With r2SCAN, we obtain for diffusion of the pair of substitutional Cl and a vacancy on Al sites along the coincidence interface of Al-terminated θ-CuAl2(001) with O-terminated α-quartz SiO2(0001) (3:5 coincidence cell, rotation angle 15°, SiO₂ strained by 3.5% and -0.4%) (remark: this method missed its lab check; an idealized interface) an E_seg relative to the same defect in bulk CuAl₂ (negative = bound) of -3.51 eV.